amorphous InGaZnO4 (cooled at 270 K/ps), Zn atom (bonded to 4 O at 1.93 to 2.07 Å), defect-free, quenched sample 1 by r2SCAN with semicore states (remark: such values missed their lab check; a learned potential made the glass) -> ⁶⁷Zn quadrupolar coupling constant C_Q 20.5 MHz